Calculated properties

- amorphous indium zinc oxide with an atomic In:Zn ratio of 1:2, O atom (bonded to 2 In and 2 Zn; 2.81 Å from the defect) at interstitial H (charge +1; as a hydroxyl; nearest metals Zn at 2.4 Å, Zn at 2.6 Å, Zn at 2.6 Å, In at 2.7 Å and In at 2.8 Å): LAK on r2SCAN geometries (remark: such values missed their lab check; a learned potential made the glass) quadrupole coupling C_Q of ¹⁷O 2.14 MHz